{"compound": "orthorhombic Al₄CdY", "space_group": "Immm, No. 71", "method": "PBEsol", "bulk modulus [GPa]": 75}
{"compound": "NaSrP", "space_group": "F-43m", "method": "PET-MAD-S 1.6 (machine-learned potential)", "bulk modulus [GPa]": 35}
{"compound": "orthorhombic Al₃As₄In₂N", "space_group": "Imm2, No. 44", "method": "MACE-MPA-0 (machine-learned potential)", "bulk modulus [GPa]": 71}
{"compound": "monoclinic Se₂Te₆TiZr₃", "space_group": "P2/m, No. 10", "method": "rVV10", "bulk modulus [GPa]": 30}
{"compound": "trigonal ClF₂Na₃", "space_group": "P-3m1, No. 164", "method": "PET-MAD-S 1.6 (machine-learned potential)", "bulk modulus [GPa]": 41}
{"compound": "trigonal C₄MoNb₇", "space_group": "P3m1, No. 156", "method": "PET-MAD-S 1.6 (machine-learned potential)", "bulk modulus [GPa]": 209}
{"compound": "tetragonal AlTi₃Zn₂", "space_group": "P4/mmm, No. 123", "method": "SevenNet-0 (machine-learned potential)", "bulk modulus [GPa]": 125}
{"compound": "rhombohedral Mg₂PtZn₃", "space_group": "R-3m, No. 166", "method": "PET-OMat-S (machine-learned potential)", "bulk modulus [GPa]": 89}
{"compound": "rhombohedral ILiMgSe", "space_group": "R3m, No. 160", "method": "PET-OMat-S (machine-learned potential)", "bulk modulus [GPa]": 28}
{"compound": "orthorhombic C₄TiV₃", "space_group": "Cmmm, No. 65", "method": "MACE-MPA-0 (machine-learned potential)", "bulk modulus [GPa]": 326}
{"compound": "trigonal Al₂GaN₆Y₃", "space_group": "P3m1, No. 156", "method": "PBEsol", "bulk modulus [GPa]": 137}
{"compound": "monoclinic FMgO₂Sb", "space_group": "P2₁/m, No. 11", "method": "rVV10", "bulk modulus [GPa]": 61}
{"compound": "cubic AlO₆Sr₂Zr", "space_group": "Fm-3m, No. 225", "method": "r2SCAN", "bulk modulus [GPa]": 166}
{"compound": "trigonal CdPb₂Se₃", "space_group": "P-3m1, No. 164", "method": "vdW-DF-C09", "bulk modulus [GPa]": 58}
{"compound": "tetragonal AgCuHfMgTe₄", "space_group": "I-4, No. 82", "method": "PBEsol", "bulk modulus [GPa]": 48}
{"compound": "orthorhombic Hf₂Mo", "space_group": "Cmcm, No. 63", "method": "PBEsol", "bulk modulus [GPa]": 135}